DFT results

At the DFT-PBE level, GaAlP₂ (Cm, monoclinic) (-1.5% uniaxial deformation along [010]) shows an energy relative to the unstrained cell of 2.002 meV/atom and a uniaxial stress, positive in tension of -1.984 GPa.

According to DFT-r2SCAN, MgY2CrO6 (P21/c) has a largest spin moment on one atom of 2.020 μB.